With HISS, we obtain for monoclinic Cu₂HgSnSTe₃ [Cm] a density of states within about 0.4 eV of the Fermi level of 0.005 states/eV per atom.
Calculations on a neutral P-on-Se antisite in ScZrPSe [R3m] (52-atom cell) with DFT (r2SCAN) yield a density of states within about 0.4 eV of the Fermi level of 0.324 states/eV per atom.
With hybrid DFT (HSE06), we obtain for the Ga_Al defect (next to 2 Al) in triclinic Y₃CuAl₃ [P-1] (substituted fraction x = 1/12) a density of states within about 0.4 eV of the Fermi level of 0.556 states/eV per atom.
Calculations on P substituting for O (next to 2 Ir and 1 Mg) in MgIrO4 [Pnc2] (1 in 16) with DFT (r2SCAN) yield a density of states within about 0.4 eV of the Fermi level of 0.615 states/eV per atom.